Simulation summary

L10 NiZn [P4/mmm], +3% biaxial strain in the (001) plane, other dimensions held by PBE -> density of electronic states g(E) within roughly 0.2 eV on either side of the Fermi level 0.337 states/eV per atom, average band velocity magnitude at E<sub>F</sub> 6.774 10⁵ m/s, E(ε) − E(0) 18.04 meV atom⁻¹, direction-averaged in-plane stress σ<sub>ip</sub> (positive for tension) 7.787 GPa
LuLaFe<sub>4</sub> [F-43m] by PBE -> density of electronic states g(E) within roughly 0.2 eV on either side of the Fermi level 0.874 states/eV per atom, spin polarization P close to the Fermi level -63.05 %, max. atomic spin moment m<sub>s</sub> 2.227 μ_B